First-principles data

cleavage of hydrogen from surface-bound CH3CH2CH2, with CH3CHCH2 and H both staying adsorbed, on Ni2Al3(10-11) terminated by aluminum; harmonic transition-state theory on RPBE//rev-vdW-DF2; log10 of the forward rate constant in s⁻¹ (200 °C): 2.0; log10 of the forward rate constant in s⁻¹ (300 °C): 3.9; log10 of the forward rate constant in s⁻¹ (400 °C): 5.3; log10 of the backward rate constant in s⁻¹ (300 °C, per site at unit coverages): 2.8
dissociation of adsorbed cyclo[CH(CH2CH3)CH2CH2CH2CH2] into cyclo[C(CH2CH3)CH2CH2CH2CH2]* and H* on Al/Ru-terminated RuAl(110); harmonic transition-state theory on rev-vdW-DF2 (remark: this method missed its lab check on barriers); log10 of the forward rate constant in s⁻¹ (200 °C): 3.7; log10 of the forward rate constant in s⁻¹ (300 °C): 5.3; log10 of the forward rate constant in s⁻¹ (400 °C): 6.4; log10 of the backward rate constant in s⁻¹ (300 °C, per site at unit coverages): 6.5; log10 of the reaction probability per collision from the gas (300 °C): -3.2
surface reaction Rh(hfac)(CO)2* -> Rh(hfac)(CO)* + CO* over the (211) facet of Rh precovered with 5.6 O per nm², 1.78 nm² cell, hfac: hexafluoroacetylacetonate; harmonic transition-state theory on optB88-vdW//rev-vdW-DF2 (remark: the same calculation in rev-vdW-DF2 missed its lab check on clean surfaces' barriers; may be too fast, as any rise to the separated fragments isn't counted); log10 of the forward rate constant in s⁻¹ (200 °C): 10.9; log10 of the forward rate constant in s⁻¹ (300 °C): 11.3; log10 of the forward rate constant in s⁻¹ (400 °C): 11.5; log10 of the reaction probability per collision from the gas (300 °C, if the layer doesn't block it): 0.0
reaction Mo(CH2CHCH2)Cp(CO)2* → Mo(CH2CHCH2)(CO)2* + (Cp)* on Mo(321) precovered with 10.8 O per nm², 1.67 nm² surface supercell; harmonic transition-state theory on optB88-vdW//rev-vdW-DF2 (remark: the same calculation in rev-vdW-DF2 missed its lab check on clean surfaces' barriers; an adsorbed state may be short-lived; it may split as it lands; the barrier may be far too high, as the path may not begin at the reactant's lowest pose; the layer rearranges into a higher form than its reference, and a lower one may exist; the path may rise further; only an estimate, as no saddle converged; may be too fast, as any rise to the separated fragments isn't counted); log10 of the forward rate constant in s⁻¹ (200 °C): -4.9; log10 of the forward rate constant in s⁻¹ (300 °C): -2.5; log10 of the forward rate constant in s⁻¹ (400 °C): -0.8